{"compound": "Si(100)-(2×1), with one H on each dimer atom", "system": "band of the symmetric Hf-Cl stretch of Cl bonded to Hf (one mode per cell) at the reacting site after the step Si-H* + HfCl4 → Si-HfCl3* + HCl, 1.2 nm² cell", "method": "rev-vdW-DF2", "remark": "the product may have lower forms", "harmonic normal-mode frequency [1/cm]": 370}
{"compound": "(101) surface of α-cristobalite SiO2 with 4.9 Q³ silanols/nm²", "system": "band of the twist of SiH2 bonded to I and O (mixed with the rock of SiH2 bonded to I and O; one mode per cell) at the reacting site before the step O-SiH2I* + H2O → O-SiH2(OH)* + HI (earlier: SiH2I2 binds at O-H and loses I as HI), cell area 1.6 nm²", "method": "DFT (PBEsol)", "remark": "such values missed their lab check in r2SCAN+rVV10", "harmonic normal-mode frequency [1/cm]": 690}